Calculated properties

| Crystal | Symmetry | Case | Method | Remark | Result | experiment |
|---|---|---|---|---|---|---|
| orthorhombic V5Cr | No. 65 | - | M11-L | - | near-Fermi-level density of states (DOS, window half-width ≈ 0.4 eV) 1.334 states/eV per atom | - |
| tetragonal Ti3W2Zn(110) surface | No. 123 | d_slab = 9.0 Å | HSEsol | - | WF 4.9 eV | - |
| Cd4HgS3Te2 | Cm | (010) surface, 8.6 Å film | HSE | - | calculated lowest direct bandgap 2.195 eV | - |
| orthorhombic PbHgSn2Se4 | No. 66 | - | WC | - | near-Fermi-level density of states (DOS, window half-width ≈ 0.4 eV) 0.250 states/eV per atom | - |
| tetragonal Nb2Mo(001) surface | No. 139 | d_slab = 14.6 Å | LDA | - | calculated Eg 0.0 eV | - |
| La3Pt2Pd2Ge4 | Immm | neutral Pt-on-Ge antisite (3-fold site), 33-atom cell | r²SCAN+SOC | - | near-Fermi-level density of states (DOS, window half-width ≈ 0.4 eV) 0.608 states/eV per atom | - |
| tetragonal TiWRh3Co3 | No. 115 | neutral Rh-on-Ti antisite (Rh(Ti)), 32-atom supercell, referenced to the pure elements | BEEF-vdW | doubtful: it includes the strain energy of another functional's geometry | formation energy 3.0 eV | - |
| monoclinic ordered Mg0.25Cd0.75Se0.25Te0.75 | No. 6 | - | HSE | - | calculated Eg 1.5 eV | - |
| LaAuZn2Si | Imm2 | - | GGA-PBEsol | - | near-Fermi-level density of states (DOS, window half-width ≈ 0.2 eV) 0.359 states/eV per atom; GH 47.53 GPa; modulus of elasticity (Hill average) 123.4 GPa; Poisson's ratio (Hill) 0.298; longitudinal sound velocity vl (polycrystalline) 4.347 km s⁻¹; transverse acoustic velocity vT in polycrystalline form 2.332 km s⁻¹ | - |
| SnGe2 | I41/amd | (001) surface, 13.5 Å film, hydrogen-capped | r²SCAN | - | electron affinity (EA) 4.1 eV | - |
| Ba3Ca3As2P4 | P-62m | Ga substituting for As, 1 in 6 | r²SCAN | - | ΔE_sub 1.8 eV | - |
| CuCNS | P63mc | I substituting for S, 1 in 8 | r²SCAN+D3(BJ)-ATM | - | ΔE_sub 2.2 eV | - |
| tetragonal Zr4CoNi | No. 97 | neutral Ni vacancy (V(Ni)), 24 atoms per supercell | r²SCAN | - | average outward displacement of the defect's nearest neighbors 0.012 angstrom; greatest distance moved by any host atom 0.075 angstrom | - |
| monoclinic Hf4Zn2In5 | No. 10 | - | HSE | - | near-Fermi-level density of states (DOS, window half-width ≈ 0.4 eV) 0.286 states/eV per atom; GH 61.62 GPa; modulus of elasticity (Hill average) 153.2 GPa; highest Gamma-point phonon wavenumber of the calculated cell 207.9 cm⁻¹; Poisson's ratio (Hill) 0.243; longitudinal sound velocity vl (polycrystalline) 4.176 km s⁻¹ | - |
| hexagonal Zr3PdAu2Zn3 | No. 189 | - | GGA-PBEsol | without LO-TO splitting | highest Γ-point phonon frequency 215 cm⁻¹ | - |
| monoclinic Bi2O2Se(001) surface | No. 15 | d_slab = 8.6 Å | GGA-PBEsol | - | ionisation energy 5.9 eV | Bi2O2Se (I4/mmm): ionisation energy 5.1 eV (n-type, valence band level) |
| La2Sb | Pnma | (001) surface, 5.2 Å film | GGA-PBEsol | - | WF 3.0 eV | - |
| Ta6Nb5 | C2/m | (001) surface, 6.2 Å film | HSE | - | calculated Eg 0.0 eV | - |
| hexagonal InGa4Bi(11-20) surface | No. 191 | d_slab = 4.7 Å | PBEsol+D3 | doubtful | near-Fermi-level density of states (DOS, window half-width ≈ 0.2 eV) 0.429 states/eV per atom | - |
| orthorhombic Sc6Ir5 | No. 71 | - | r²SCAN | - | atomic volume 18 Å³/atom | - |
| Ca4Mg | I4/m | (101) surface, 11.1 Å film | r²SCAN | - | surface energy γ 0.6 J m⁻² | - |
| monoclinic ordered Ba0.5Sr1.5GeAs2 | No. 4 | - | HSE | doubtful: it includes the strain energy of another functional's geometry | ΔH_mix relative to Ba2GeAs2 (P21/c) and Sr2GeAs2 (P21/c) 5.025 meV per atom | - |
| tetragonal BeAg2GeO4 | No. 82 | substitutional Mg on the Ag site (Mg(Ag)) (site 2 of 2), 1/8 substitution | r²SCAN | - | calculated largest gap near EF 0.844 eV; calculated highest occupied to lowest unoccupied eigenvalue gap 0.000 eV | - |
| kesterite-type Cu2ZnGeTe4 | - | substitutional Pd on the Cu site (Pd(Cu)) (site 2 of 2), 1/8 substitution | PET-MAD-S 1.6 (machine-learned potential) | - | ΔE_sub 0.2 eV | - |